Within r2SCAN+rVV10//rev-vdW-DF2, the reaction RhCl(PF3)2* + H* → Rh(PF3)2* + HCl* on Rh(111) precovered with 5.1 H per nm² (1.57 nm² cell) (remark: the same calculation in rev-vdW-DF2 missed its lab check on clean surfaces' barriers; it may split as it lands; the barrier may be too low, as DFT didn't follow the whole path; DFT didn't follow the whole path; the slab's lower magnetic state isn't used) is found to have an activation barrier from the separately adsorbed reactants of 1.82 eV.